DFT results

Task: estimate the harmonic transition-state theory on optB88-vdW//rev-vdW-DF2 result for the reaction CH3CH(CH3)OH* → CH3CH(CH2)OH* + H* on Mo(110) precovered with 2.3 acac per nm² (1.75 nm² cell, acac: acetylacetonate) (remark: the same calculation in rev-vdW-DF2 missed its lab check on clean surfaces' barriers; the layer has a lower arrangement that the search missed; may be too fast, as any rise to the separated fragments isn't counted).
Answer: log10 of the rate constant of the forward reaction in s⁻¹ at 200 °C 3.5, log10 of the rate constant of the forward reaction in s⁻¹ at 300 °C 5.1 and log10 of the rate constant of the forward reaction in s⁻¹ at 400 °C 6.3

Q: What does harmonic transition-state theory on r²SCAN+rVV10//rev-vdW-DF2 give for the reaction Al(CH3)Br* → AlBr* + CH3* on Al-terminated D023-ZrAl3(110) (remark: the same calculation in rev-vdW-DF2 missed its lab check on barriers)?
A: The log10 of the rate constant of the forward reaction in s⁻¹ at 200 °C is 7.7, the log10 of the rate constant of the forward reaction in s⁻¹ at 300 °C is 8.5, the log10 of the rate constant of the forward reaction in s⁻¹ at 400 °C is 9.0 and the 300 °C reverse rate constant per site at unit coverages, log10(k/s⁻¹) is 11.9.

Q: What does harmonic transition-state theory on rev-vdW-DF2 give for the reaction Cu(hfac)* → Cu(CF3C(O)CC(CF3)O)* + H* on Al/Cu-terminated η2-CuAl(001) (axes b < c < a) (hfac: hexafluoroacetylacetonate) (remark: this method missed its lab check on barriers; the barrier may be too low, as DFT didn't follow the whole path; a much lower path may exist)?
A: The log10 of the rate constant of the forward reaction in s⁻¹ at 200 °C is -2.9, the log10 of the rate constant of the forward reaction in s⁻¹ at 300 °C is 0.0, the log10 of the rate constant of the forward reaction in s⁻¹ at 400 °C is 2.1 and the 300 °C reverse rate constant per site at unit coverages, log10(k/s⁻¹) is 6.9.

Task: estimate the harmonic transition-state theory on rev-vdW-DF2 result for the reaction CH3C* → CH2C* + H* on Al/Ru-terminated RuAl(110) (remark: this method missed its lab check on barriers).
Answer: log10 of the rate constant of the forward reaction in s⁻¹ at 200 °C 6.9, log10 of the rate constant of the forward reaction in s⁻¹ at 300 °C 7.9, log10 of the rate constant of the forward reaction in s⁻¹ at 400 °C 8.5 and 300 °C reverse rate constant per site at unit coverages, log10(k/s⁻¹) 8.3

Task: estimate the harmonic transition-state theory on rev-vdW-DF2 result for the dissociation of adsorbed N₂H₄ into 2 adsorbed NH₂ on Rh(211) at a Cp precoverage of 1.7 nm⁻² (simulation cell of 1.78 nm² in the surface plane) (remark: this method missed its lab check on clean surfaces' barriers; the search may have missed a lower arrangement of the layer).
Answer: log10 of the rate constant of the forward reaction in s⁻¹ at 200 °C 10.6, log10 of the rate constant of the forward reaction in s⁻¹ at 300 °C 11.1, log10 of the rate constant of the forward reaction in s⁻¹ at 400 °C 11.4 and 300 °C reverse rate constant per site at unit coverages, log10(k/s⁻¹) -9.5

Q: What does harmonic transition-state theory on r²SCAN+rVV10//rev-vdW-DF2 give for the splitting of adsorbed CH into adsorbed carbon and hydrogen atoms on the iridium (111) surface already carrying 3.9 nitrogen atoms per square nanometer (simulation cell of 1.03 nm² in the surface plane) (remark: the same calculation in rev-vdW-DF2 missed its lab check on clean surfaces' barriers)?
A: The log10 of the rate constant of the forward reaction in s⁻¹ at 200 °C is 1.1, the log10 of the rate constant of the forward reaction in s⁻¹ at 300 °C is 3.3, the log10 of the rate constant of the forward reaction in s⁻¹ at 400 °C is 4.8 and the 300 °C reverse rate constant per site at unit coverages, log10(k/s⁻¹) is 8.3.

Q: What does harmonic transition-state theory on rev-vdW-DF2 give for the elementary step AlH₂F* + * → AlH₂* + F* on NiAl(100) with Al termination (remark: this method missed its lab check on barriers)?
A: The log10 of the rate constant of the forward reaction in s⁻¹ at 200 °C is 8.4, the log10 of the rate constant of the forward reaction in s⁻¹ at 300 °C is 9.0, the log10 of the rate constant of the forward reaction in s⁻¹ at 400 °C is 9.5, the 300 °C reverse rate constant per site at unit coverages, log10(k/s⁻¹) is 7.5 and the log10 of the probability of reaction per surface impingement from the gas at 300 °C is 0.0.

Q: What does harmonic transition-state theory on r²SCAN+rVV10//rev-vdW-DF2 give for cyclo[CH(SiCl)CHCHCHCH]* → (Cp)* + SiCl* on the Mo/Si-terminated tetragonal MoSi₂(110) surface (remark: the same calculation in rev-vdW-DF2 missed its lab check on barriers)?
A: The log10 of the rate constant of the forward reaction in s⁻¹ at 200 °C is 3.8, the log10 of the rate constant of the forward reaction in s⁻¹ at 300 °C is 5.6, the log10 of the rate constant of the forward reaction in s⁻¹ at 400 °C is 6.8 and the 300 °C reverse rate constant per site at unit coverages, log10(k/s⁻¹) is 7.0.

Task: estimate the harmonic transition-state theory on RPBE//rev-vdW-DF2 result for the reaction SiH3CH3* → CH3* + SiH3* on Ni/Si-terminated NiSi(111) precovered with 2.6 Si per nm² (1.16 nm² cell) (remark: the reactant is unbound in this method, so this means little).
Answer: log10 of the rate constant of the forward reaction in s⁻¹ at 200 °C -9.0, log10 of the rate constant of the forward reaction in s⁻¹ at 300 °C -5.7 and log10 of the rate constant of the forward reaction in s⁻¹ at 400 °C -3.4

Task: estimate the harmonic transition-state theory on r²SCAN+rVV10//rev-vdW-DF2 result for the elementary step CH₃CHNCH₃* → CH₃CNCH₃* + H* on the Al/Cu-terminated θ-CuAl₂(101) surface (remark: the same calculation in rev-vdW-DF2 missed its lab check on barriers).
Answer: log10 of the rate constant of the forward reaction in s⁻¹ at 200 °C 5.4, log10 of the rate constant of the forward reaction in s⁻¹ at 300 °C 6.8, log10 of the rate constant of the forward reaction in s⁻¹ at 400 °C 7.9, 300 °C reverse rate constant per site at unit coverages, log10(k/s⁻¹) 4.8 and log10 of the probability of reaction per surface impingement from the gas at 300 °C 0.0

Task: estimate the harmonic transition-state theory on RPBE//rev-vdW-DF2 result for the dissociation of SiBr₃CH₃* into SiBr₂CH₃* and Br* on the Si-terminated HfSi(210) surface (lattice parameters b < c < a) (remark: the saddle is mainly another motion than the bond's breaking).
Answer: log10 of the rate constant of the forward reaction in s⁻¹ at 200 °C 10.2, log10 of the rate constant of the forward reaction in s⁻¹ at 300 °C 10.6, log10 of the rate constant of the forward reaction in s⁻¹ at 400 °C 10.8, 300 °C reverse rate constant per site at unit coverages, log10(k/s⁻¹) -4.9 and log10 of the probability of reaction per surface impingement from the gas at 300 °C -7.4

Task: estimate the harmonic transition-state theory on RPBE//rev-vdW-DF2 result for the reaction Pt(CO)* → Pt* + CO* on Si-terminated PtSi(011) (axes b < a < c) precovered with 12.7 Pt per nm² (1.58 nm² cell) (remark: the surface itself rearranges; the layer rearranges into a lower form than its reference; the layer has a lower arrangement that the search missed; the barrier may be too high, as the path starts above the reactants' lowest state; counts from the reactant's rearranged layer; the top may be too high, as its layer is in a higher form than the reactant's; the layer is metastable).
Answer: log10 of the rate constant of the forward reaction in s⁻¹ at 200 °C 3.8, log10 of the rate constant of the forward reaction in s⁻¹ at 300 °C 5.3 and log10 of the rate constant of the forward reaction in s⁻¹ at 400 °C 6.4

Task: estimate the harmonic transition-state theory on rev-vdW-DF2 result for the surface reaction HCOOH(ads) + Cl(ads) → HCOO(ads) + HCl(ads) on Ru(0001) bearing 5.9 preadsorbed Cl per nm² (simulation cell of 1.02 nm² in the surface plane) (remark: this method missed its lab check on clean surfaces' barriers; the saddle is mainly another motion than the bond's breaking).
Answer: log10 of the forward rate constant in site⁻¹ s⁻¹ at 200 °C and unit coverages 3.4, log10 of the forward rate constant in site⁻¹ s⁻¹ at 300 °C and unit coverages 4.9, log10 of the forward rate constant in site⁻¹ s⁻¹ at 400 °C and unit coverages 6.0 and 300 °C reverse rate constant per site at unit coverages, log10(k/s⁻¹) 7.2

Q: What does harmonic transition-state theory on rev-vdW-DF2 give for AlH₂(N(CH₃)₃)* → AlH(N(CH₃)₃)* + H* on Al-terminated Ni₂Al₃(101̄1) (remark: this method missed its lab check on barriers)?
A: The log10 of the rate constant of the forward reaction in s⁻¹ at 200 °C is 9.9, the log10 of the rate constant of the forward reaction in s⁻¹ at 300 °C is 10.5, the log10 of the rate constant of the forward reaction in s⁻¹ at 400 °C is 11.0 and the 300 °C reverse rate constant per site at unit coverages, log10(k/s⁻¹) is 8.8.

Q: What does harmonic transition-state theory on optB88-vdW//rev-vdW-DF2 give for the reaction Ti(N(CH3)2)3(Cp)* → Ti(CH3NCH2)(N(CH3)2)2(Cp)* + H* on Si-terminated C54-TiSi2(111) precovered with 17.6 Ti per nm² (simulation cell of 1.82 nm² in the surface plane) (remark: the same calculation in rev-vdW-DF2 missed its lab check on clean surfaces' barriers; the program warned about an electronic state; an adsorbed state may be short-lived; may be too fast, as any rise to the separated fragments isn't counted)?
A: The log10 of the rate constant of the forward reaction in s⁻¹ at 200 °C is 9.9, the log10 of the rate constant of the forward reaction in s⁻¹ at 300 °C is 10.3 and the log10 of the rate constant of the forward reaction in s⁻¹ at 400 °C is 10.7.

Q: What does harmonic transition-state theory on r²SCAN+rVV10//rev-vdW-DF2 give for the reaction Co(iPr-amd)2* → Co(CH3CH(CH3)NC(CH2)NCH(CH3)CH3)(iPr-amd)* + H* on Si-terminated CoSi2(111) precovered with 4.0 CH3 per nm² (1.49 nm² cell, iPr-amd: N,N'-diisopropylacetamidinate) (remark: the same calculation in rev-vdW-DF2 missed its lab check on clean surfaces' barriers; may be too fast, as any rise to the separated fragments isn't counted; may be bound too weakly, as this method favours another spin)?
A: The log10 of the rate constant of the forward reaction in s⁻¹ at 200 °C is -1.6, the log10 of the rate constant of the forward reaction in s⁻¹ at 300 °C is 0.8, the log10 of the rate constant of the forward reaction in s⁻¹ at 400 °C is 2.5 and the log10 of the reactive sticking coefficient at 300 °C, neglecting site blocking by the layer is -10.8.

Task: estimate the harmonic transition-state theory on optB88-vdW//rev-vdW-DF2 result for the surface dissociation step Hf(NH₃)F₄* + * → Hf(NH₃)F₃* + F* on Hf/N-terminated HfN(100) (remark: the same calculation in rev-vdW-DF2 missed its lab check on barriers).
Answer: log10 of the rate constant of the forward reaction in s⁻¹ at 200 °C -1.1, log10 of the rate constant of the forward reaction in s⁻¹ at 300 °C 1.0, log10 of the rate constant of the forward reaction in s⁻¹ at 400 °C 2.6 and 300 °C reverse rate constant per site at unit coverages, log10(k/s⁻¹) 6.2